At the HSE06 level, a 2D form of SnGeSb4Te8 shows an ionization potential of 4.8 eV.

At the GFN1-xTB (tight binding) level, SnPbC2Si12 (R3m, No. 160) shows a maximum zone-centre vibrational frequency of the computational cell of 495.3 cm⁻¹ and an energy relative to the composition-weighted average of SnCSi6 and PbCSi6 in their R3m forms of -0.475 meV per atom.

According to GGA-PBEsol, Li4GeSiS6(0 1 0) surface (Cm, No. 8) (11.8 Å thick film) has an ionization potential of 6.0 eV.

At the GGA-PBEsol level, a Sb-on-Si substitution in LaMn2Si2 (I4/mmm, No. 139) (10% Sb doping, -1.5% biaxial strain in the (001) plane) shows a DOS within ~0.4 eV of EF of 0.653 states/eV per atom, an electron spin polarization in an energy window around EF of -8.95 %, a total magnetic moment per cell of 17.05 Bohr magnetons and a largest atomic spin magnetic moment of 1.852 Bohr magnetons.

At the LDA level, ilmenite CdSnO3(0001) surface (14.8 Å thick film) shows an electron affinity (EA) of 5.2 eV.

At the GGA-PBE level, Ga substituting for Al (next to 6 Al and 6 Ta) in Ta2HfAlC2 (P-6m2) (1 in 6) shows a DOS within ~0.4 eV of EF of 0.355 states/eV per atom.

According to HSE06, alpha-TeO2(1 0 1) surface (8.1 Å thick film) has a calculated Eg of 3.5 eV. Measurements on bulk TeO2 (α, P41212) find an optical gap of 3.75 eV.

According to GGA-PBEsol, Sc2InGaN4 (Pmm2, No. 25) has a ρ_calc of 6.147 g/cm3, a nearest-neighbor distance averaged over all atoms of 2.192 Å, a cell parameter a of 3.174 Å, a b lattice parameter of 4.504 Å, a unit-cell edge length c of 6.246 Å and a mean bond length at the In site for 6-fold coordination of 2.264 Å.